Computed values

optB88-vdW//rev-vdW-DF2 predicts that the reaction Ru(C2H5)Cp(CO)2* → Ru(C2H5)Cp(CO)* + CO* on Ru(0001) precovered with 3.8 NH per nm² (1.59 nm² cell) (remark: the same calculation in rev-vdW-DF2 missed its lab check on clean surfaces' barriers) has a forward activation barrier from the adsorbed reactant of 0.37 eV, a transition-state energy referenced to the vapour-phase reactant of -1.88 eV and a transition-state energy relative to that on the clean surface, both referenced to the gas phase of 0.71 eV. r²SCAN+rVV10 predicts that SiMe3F adsorbed on amorphous Al2O3 with 7.2 OH per nm² (coverage 0.90 per nm², intact) (remark: one small patch, and a learned potential made the glass; the surface is metastable, as it has a lower form) has an energy cost of deforming the surface to its adsorbed geometry of 0.28 eV, an adsorbate deformation energy of 0.08 eV, an interaction energy of the deformed adsorbate and surface of -1.19 eV and a nonlocal dispersion component of E_ads of -0.33 eV. collision-limit rate theory on ωB97M-V//ωB97X-D3(BJ) predicts that the gas-phase ligand exchange Hf(N(CH3)2)4 + AlH3 → HfH(N(CH3)2)3 + AlH2(N(CH3)2) (remark: not checked against measurements; no saddle was found, and the real rate may be far lower; the pair may be trapped as a complex) has an upper limit to log₁₀ k at 100 °C (high-pressure limit, k in cm³ molecule⁻¹ s⁻¹) of -9.4, an upper limit to log₁₀ k at 200 °C (high-pressure limit, k in cm³ molecule⁻¹ s⁻¹) of -9.3, an upper limit to log₁₀ k at 300 °C (high-pressure limit, k in cm³ molecule⁻¹ s⁻¹) of -9.3 and an upper limit to log₁₀ k at 400 °C (high-pressure limit, k in cm³ molecule⁻¹ s⁻¹) of -9.3. optB88-vdW on rev-vdW-DF2 geometries gives an ordered monolayer of the carboxylic acid C7H6O2 (R-COOH → RCOO* + ½ H2, R = phenyl) on bare TiN(100) surface (3.2 molecules per nm², 2 per cell) (remark: not checked against measurements) a reaction energy per molecule relative to the uncoated surface and gas-phase molecules (negative = favorable) of -2.77 eV. PW6B95-D3(BJ)//ωB97X-D3(BJ) gives the reactant complex of the gas-phase reaction Si(CH3)2(N(CH3)2)2 + Si(OH)(OSiH3)3 → Si(OH)(CH3)2(N(CH3)2) + Si(OSiH3)3(N(CH3)2) (singlet; second reactant: a molecular model of a lone silanol; surface modeled: silica) (remark: not checked against measurements) an enthalpy relative to the separated reactants at 298 K of -48.7 kJ mol⁻¹. GGA-PBEsol predicts that P42/nmc-phase HfO2 whose cation sites are 6.25% Y and whose O sites are 1.56% vacant, the vacancies compensating the dopant (stress-free, one quasi-random Hf30Y2O63 cell) (remark: not checked against measurements) has a mean electronic dielectric constant of 5.12. r²SCAN with HSE06 band edges gives zirconium-site gold in ordered Hf0.5Zr0.5O2 (No. 2) (an ordered alloy) a ZPL energy for hole capture by the -2 charge state of 3.30 eV, a reorganization energy for hole capture by the q = -2 defect of 1.09 eV, an average vibrational quantum for hole capture by a center of charge -2 of 62 meV, a lower bound to the Huang-Rhys S factor for hole capture at a centre in charge state -2 of 17.5, a classical energy barrier for hole capture by multiphonon emission at charge -2 of 1.12 eV and an emission linewidth at 300 K for hole capture by the -2 charge state of 0.67 eV. PBEsol on rescaled r²SCAN geometries predicts that a free-standing (111) nanofilm (thickness 1.24 nm) of nickel disilicide (NiSi2) (No. 225) (12 atomic layers, both faces Si-terminated and cut 0.78 Å above the next Ni layer, with 8 H atoms/nm² adsorbed in an ordered layer on the top face) has a DOS(EF) normalised by the number of atoms in the conductor of 0.297 states/(eV atom). r²SCAN+rVV10 gives an F atom (in C4F4; bonded to C; one of 2 alike) of reacted hexafluorobutadiene (split into C4F4 (on Mo) and 2 × F (on Mo)) on bare Mo(110) (coverage 0.89 per nm²) (remark: other products may be lower) an interatomic distance between bonded F and C atoms of 1.34 angstrom and a vertical offset Δz from the highest non-H atom of the pre-adsorption surface of 3.2 angstrom. PBE0-D3(BJ) gives the gas-phase reaction Te(OMe)2 → TeH(OMe) + HCHO (remark: not checked against measurements) a ΔH(298 K) of reaction of 75.2 kJ mol⁻¹ and an entropy change of the reaction at 298 K and 1 bar of 161 J/(mol K). r2SCAN meta-GGA gives a Ga atom (neighbours O at 1.85, 1.87 and 1.87 Å; nearest metal Ga at 2.66 Å; 1.19 Å from the defect) with the most spin in its sphere at an O vacancy holding one H (charge 0; as H on metal; the missing O was bonded to 3 Ga; nearest metals Ga at 1.2 Å, Ga at 1.8 Å, Ga at 2.5 Å, Ga at 3.1 Å and Ga at 3.2 Å) in amorphous Ga2O3 (remark: a learned potential made the glass; this form is never the stable one in HSE06) an atomic s spin population ρs in the PAW sphere of 0.118 electrons, a spin-up minus spin-down p occupancy of the atom's PAW sphere of 0.125 electrons and a l = 2 spin population in the atom's PAW augmentation sphere of 0.009 electrons. HSE06 on r²SCAN+rVV10 geometries predicts that Gd–Ce co-doped polar o-phase HfO2 (Pca2_1) with Gd on 6.25% and Ce on 3.12% of cation sites, compensated by vacancies on 1.56% of O sites (stress-free, one quasi-random Hf29Gd2CeO63 cell, uniform polarization reversal through the tetragonal structure) (remark: not checked against measurements) has an energy barrier for polarization reversal of 59.5 meV per formula unit. r²SCAN+rVV10 gives SiH4 adsorbed on Si(100)-(2×1), with one Br on each dimer atom (coverage 0.85 per nm², intact) a net Bader charge of the adsorbate of 0.01 e and a ΔE_vac on adsorption of -0.01 eV. r²SCAN on r²SCAN+rVV10 geometries gives a surface Zn atom (bonded to H and 3 O; 0.9 Å below the adsorbate-free surface's top heavy atom) beside intact adsorbed SiHCl3 on clean amorphous InGaZnO4 (coverage 0.86 per nm²) (remark: one small patch, and a learned potential made the glass; partly dissociated, with a bond stretched by over 18%; at best metastable, as a reacted form is lower) a Q_Bader of Zn (ground state) of 1.18 e and a Bader atomic charge q(Zn) in the core-hole final state, hole charge counted of 1.74 e. scalar-relativistic r²SCAN predicts that the isolated neutral Ru–Pb diatomic system (lowest electronic state found, spin-unrestricted) has a net unpaired electron count at an internuclear distance of 1 Å of 2, a net unpaired electron count at an internuclear distance of 1.1 Å of 2, a net unpaired electron count at an internuclear distance of 1.2 Å of 2, a net unpaired electron count at an internuclear distance of 1.3 Å of 0.00, a net unpaired electron count at an internuclear distance of 1.4 Å of 0.00 and a net unpaired electron count at an internuclear distance of 1.5 Å of 0.00. r²SCAN-D4/SMD//B3LYP-D4 with no outer waters and a literature proton hydration energy gives the aqueous-phase conversion of [Mg(OH)(H2O)5]⁺ to [Mg(OH)2(H2O)4] with release of H⁺ (remark: the same calculation in ωB97M-V/SMD missed its lab check; the method's mean absolute error on like measurements is 4.0 log units) a dissociation constant (pKa, 25 °C) of 16.5. PBEsol on HSE06 geometries gives a hydrogen interstitial defect in polar orthorhombic hafnia (No. 29) (charge 0, spin 1/2, about C1 symmetry, nucleus: O with 1 H at 1.05 Å and 3 Hf at 2.12 to 2.32 Å, 1.05 Å from the atom with the most spin) (remark: this charge is never the stable one; the electron may be partly the host's own) a ¹⁷O isotropic hyperfine coupling constant of -96.9 MHz, an anisotropic ¹⁷O hyperfine coupling constant b (A∥ = a + 2b) of -14.7 MHz, an oxygen-17 quadrupole coupling constant (QCC) of -5.12 MHz and a Voronoi atomic spin population ρ of 0.093 electrons. HSE06 on r²SCAN geometries gives an In atom (bonded to 5 O at 2.04 to 2.24 Å) in amorphous In-Ga mixed oxide with a molar In-to-Ga ratio of 1:1 (defect-free, quenched sample 2) (remark: such values missed their lab check, which had only other elements; a learned potential made the glass) a ¹¹⁵In NMR quadrupolar coupling parameter C_Q of -235 MHz. harmonic transition-state theory on optB88-vdW//rev-vdW-DF2 gives the elementary step RuCl2(CO)3(ads) + Al(ads) → RuCl(CO)3(ads) + AlCl(ads) on the Al-terminated (100) surface of RuAl (remark: the same calculation in rev-vdW-DF2 missed its lab check on barriers) a log10 of the reverse rate coefficient in s⁻¹ per surface site at 300 °C, for unit coverages of the reacting species of 8.5. r²SCAN with semicore states predicts that an In atom (bonded to 6 O at 2.15 to 2.48 Å) in amorphous In-Ga-Zn-O (In:Ga:Zn = 2:2:1) (defect-free, quenched sample 7) (remark: such values missed their lab check, which had only other elements; a learned potential made the glass; the sign means little, as η is near 1) has a ¹¹⁵In NMR quadrupolar coupling parameter C_Q of 194 MHz. transition-state theory on r²SCAN+rVV10 (no better than guessing on published processes) predicts that the initial uptake of (2,4-dimethylpentadienyl)(ethylcyclopentadienyl)ruthenium after the inhibitor bis(dimethylamino)dimethylsilane (100 Pa; a full layer wherever it stays) on bare Cu(111) versus methylated amorphous SiO2 (a model of SiOCH), with 2.8 Si-CH3 and 1.4 OH per nm² (precursor at 10 Pa) (remark: this method missed its lab check on sticking probabilities; first steps on ideal surfaces, not a film's selectivity; one patch of a glass that a learned potential made; the slab may have a lower form; this approach missed its lab check on selectivity; uptake on Cu(111) may be too high; uptake on SiOCH is rough) has a log10 of the ratio of the uptake rate on Cu(111) to that on SiOCH at 150 °C of 18.9, a log10 of the ratio of the uptake rate on Cu(111) to that on SiOCH at 250 °C of 14.3 and a log10 of the ratio of the uptake rate on Cu(111) to that on SiOCH at 350 °C of 11.7. r²SCAN+rVV10 predicts that (La + W)-doped rutile TiO2 (8-f.u. cell, Ti sites substituted with 2 La and 1 W) (lowest arrangement found, stress-free, space group P1, the ideal rutile cell's axes a ≤ b) (remark: not checked against measurements; the rutile cell is partly reconstructed) has an a of 4.973 angstrom, a lattice parameter b of 5.022 angstrom, a unit-cell dimension c of 3.272 angstrom, a formula-unit volume of 39.50 Å^3 and a greatest deviation of any interaxial angle from 90° of 10.7 deg. rev-vdW-DF2//r²SCAN+rVV10 gives tricarbonyl(1,3-cyclohexadiene)ruthenium adsorbed on a full inhibitor layer of butanal (bound by butanal → C4H8O*; 0.9 per nm²) on amorphous Si3N4 with 4.3 NH2 and 4.3 NH per nm² (1.16 nm² cell) (remark: not checked against measurements; one patch of a glass that a learned potential made; the slab has a lower form) an adsorption energy for molecular (undissociated) adsorption, negative if favorable of -0.70 eV. transition-state theory with Eckart tunneling on ωB97M-V//ωB97X-D3(BJ) predicts that the gas-phase protolysis Ni(CH2CHCH2)Cp + HCOOH → Ni(HCOO)Cp + CH3CHCH2 (remark: this method missed its lab check on rates; needs a change of spin, so may be far slower) has a log10(k∞/cm³ molecule⁻¹ s⁻¹) at 100 °C on the triplet surface of -18.2, a log10(k∞/cm³ molecule⁻¹ s⁻¹) at 200 °C on the triplet surface of -17.3, a log10(k∞/cm³ molecule⁻¹ s⁻¹) at 300 °C on the triplet surface of -16.7 and a log10(k∞/cm³ molecule⁻¹ s⁻¹) at 400 °C on the triplet surface of -16.2.